Calculated properties

Q: What does r2SCAN+rVV10 give for In4Ga2Bi3 in P-1, triclinic?
A: The N_5s(EF) of In in states/(eV·In atom) is 0.11, the N_5p(EF) of In in states/(eV·In atom) is 0.23, the N_4s(EF) of Ga in states/(eV·Ga atom) is 0.097, the N_4p(EF) of Ga in states/(eV·Ga atom) is 0.21, the N_6s(EF) of Bi in states/(eV·Bi atom) is 0.042 and the N_6p(EF) of Bi in states/(eV·Bi atom) is 0.35.

Q: What does r²SCAN give for Ga2AlSn in R-3m, rhombohedral?
A: The N_4s(EF) of Ga in states/(eV·Ga atom) is 0.094, the N_4p(EF) of Ga in states/(eV·Ga atom) is 0.33, the N_3p(EF) of Al in states/(eV·Al atom) is 0.19, the N_5s(EF) of Sn in states/(eV·Sn atom) is 0.082 and the N_5p(EF) of Sn in states/(eV·Sn atom) is 0.31.

Q: What does r²SCAN give for TiTaGeC in P-6m2, hexagonal?
A: The N_3d(EF) of Ti in states/(eV·Ti atom) is 0.87, the N_5d(EF) of Ta in states/(eV·Ta atom) is 0.82, the N_4s(EF) of Ge in states/(eV·Ge atom) is 0.033, the N_4p(EF) of Ge in states/(eV·Ge atom) is 0.30 and the N_2p(EF) of C in states/(eV·C atom) is 0.075.

Task: estimate the r²SCAN result for La5Pd6In11 in Cmmm, orthorhombic.
Answer: N_5d(EF) of La in states/(eV·La atom) 0.48, N_4f(EF) of La in states/(eV·La atom) 0.060, N_4d(EF) of Pd in states/(eV·Pd atom) 0.14, N_5s(EF) of In in states/(eV·In atom) 0.041 and N_5p(EF) of In in states/(eV·In atom) 0.26

Q: What does r²SCAN give for La4RuPt in C2/c, monoclinic?
A: The N_5d(EF) of La in states/(eV·La atom) is 0.99, the N_4f(EF) of La in states/(eV·La atom) is 0.091, the N_4d(EF) of Ru in states/(eV·Ru atom) is 0.25 and the N_5d(EF) of Pt in states/(eV·Pt atom) is 0.085.

Q: What does r2SCAN+rVV10 give for Zr2TiTe6 in C2/m?
A: The N_4d(EF) of Zr in states/(eV·Zr atom) is 0.40, the N_3d(EF) of Ti in states/(eV·Ti atom) is 0.82, the N_5s(EF) of Te in states/(eV·Te atom) is 0.005 and the N_5p(EF) of Te in states/(eV·Te atom) is 0.15.

Task: estimate the r²SCAN result for Sr2In5Ga3 in P-4m2, tetragonal.
Answer: N_4d(EF) of Sr in states/(eV·Sr atom) 0.14, N_5s(EF) of In in states/(eV·In atom) 0.054, N_5p(EF) of In in states/(eV·In atom) 0.17, N_4s(EF) of Ga in states/(eV·Ga atom) 0.033 and N_4p(EF) of Ga in states/(eV·Ga atom) 0.17

Q: What does r²SCAN give for Ta4MnPt5 in P4/mmm, tetragonal?
A: The N_5d(EF) of Ta in states/(eV·Ta atom) is 0.51, the N_3d(EF) of Mn in states/(eV·Mn atom) is 0.13 and the N_5d(EF) of Pt in states/(eV·Pt atom) is 0.20.

Q: What does r²SCAN give for Pd12PtCu6 in R-3?
A: The N_4d(EF) of Pd in states/(eV·Pd atom) is 1.38, the N_5d(EF) of Pt in states/(eV·Pt atom) is 1.75 and the N_3d(EF) of Cu in states/(eV·Cu atom) is 0.37.

Q: What does r²SCAN give for Pd5Pt6In in Immm, orthorhombic?
A: The N_4d(EF) of Pd in states/(eV·Pd atom) is 1.27, the N_5d(EF) of Pt in states/(eV·Pt atom) is 1.46, the N_5s(EF) of In in states/(eV·In atom) is 0.052 and the N_5p(EF) of In in states/(eV·In atom) is 0.15.

Q: What does r²SCAN give for MgFe6Ge4 in R-3m, rhombohedral?
A: The N_3d(EF) of Fe in states/(eV·Fe atom) is 0.44, the N_4s(EF) of Ge in states/(eV·Ge atom) is 0.044 and the N_4p(EF) of Ge in states/(eV·Ge atom) is 0.19.

Q: What does r²SCAN give for Ca2CuZn in Amm2?
A: The N_3d(EF) of Ca in states/(eV·Ca atom) is 0.58, the N_3d(EF) of Cu in states/(eV·Cu atom) is 0.059 and the N_3d(EF) of Zn in states/(eV·Zn atom) is 0.006.

Q: What does r²SCAN give for Y3Fe2Al4 in P-1, triclinic?
A: The N_4d(EF) of Y in states/(eV·Y atom) is 0.75, the N_3d(EF) of Fe in states/(eV·Fe atom) is 0.87 and the N_3p(EF) of Al in states/(eV·Al atom) is 0.26.

Q: What does r²SCAN give for Cu8Ga3 in C2/m?
A: The N_3d(EF) of Cu in states/(eV·Cu atom) is 0.092, the N_4s(EF) of Ga in states/(eV·Ga atom) is 0.074 and the N_4p(EF) of Ga in states/(eV·Ga atom) is 0.42.

Q: What does r²SCAN give for Ti2Ni3Zn in P-3m1, trigonal?
A: The N_3d(EF) of Ti in states/(eV·Ti atom) is 1.02, the N_3d(EF) of Ni in states/(eV·Ni atom) is 0.57 and the N_3d(EF) of Zn in states/(eV·Zn atom) is 0.011.

Q: What does r²SCAN give for Ca2Pt2Ge in C2/c?
A: The N_3d(EF) of Ca in states/(eV·Ca atom) is 0.31, the N_5d(EF) of Pt in states/(eV·Pt atom) is 0.25, the N_4s(EF) of Ge in states/(eV·Ge atom) is 0.032 and the N_4p(EF) of Ge in states/(eV·Ge atom) is 0.65.

Q: What does r²SCAN give for HfCo2P2 in I4/mmm, tetragonal?
A: The N_5d(EF) of Hf in states/(eV·Hf atom) is 0.34, the N_3d(EF) of Co in states/(eV·Co atom) is 0.19 and the N_3p(EF) of P in states/(eV·P atom) is 0.044.

Task: estimate the r²SCAN result for LaSc5Al3 in P6_3/mcm, hexagonal.
Answer: N_5d(EF) of La in states/(eV·La atom) 1.08, N_4f(EF) of La in states/(eV·La atom) 0.18, N_3d(EF) of Sc in states/(eV·Sc atom) 1.24 and N_3p(EF) of Al in states/(eV·Al atom) 0.27

Q: What does r²SCAN give for NiRh2Zn in P4/mmm?
A: The N_3d(EF) of Ni in states/(eV·Ni atom) is 0.71, the N_4d(EF) of Rh in states/(eV·Rh atom) is 0.74 and the N_3d(EF) of Zn in states/(eV·Zn atom) is 0.018.

Task: estimate the r²SCAN result for Ni8Ir2Ge in C2/m, monoclinic.
Answer: N_3d(EF) of Ni in states/(eV·Ni atom) 1.14, N_5d(EF) of Ir in states/(eV·Ir atom) 1.06, N_4s(EF) of Ge in states/(eV·Ge atom) 0.055 and N_4p(EF) of Ge in states/(eV·Ge atom) 0.17

Task: estimate the r²SCAN result for Y2NiIrSi4 in Amm2, orthorhombic.
Answer: N_4d(EF) of Y in states/(eV·Y atom) 0.50, N_3d(EF) of Ni in states/(eV·Ni atom) 0.32, N_5d(EF) of Ir in states/(eV·Ir atom) 0.31 and N_3p(EF) of Si in states/(eV·Si atom) 0.23

Q: What does r²SCAN give for Ni3Bi2Se2 in R-3m, rhombohedral?
A: The N_3d(EF) of Ni in states/(eV·Ni atom) is 0.43, the N_6s(EF) of Bi in states/(eV·Bi atom) is 0.016, the N_6p(EF) of Bi in states/(eV·Bi atom) is 0.55 and the N_4p(EF) of Se in states/(eV·Se atom) is 0.18.

Task: estimate the r²SCAN result for gamma-Nb4N3.
Answer: N_4d(EF) of Nb in states/(eV·Nb atom) 0.52 and N_2p(EF) of N in states/(eV·N atom) 0.092

Task: estimate the r²SCAN result for PtHg2 in P4/mmm.
Answer: N_5d(EF) of Pt in states/(eV·Pt atom) 0.26 and N_5d(EF) of Hg in states/(eV·Hg atom) 0.016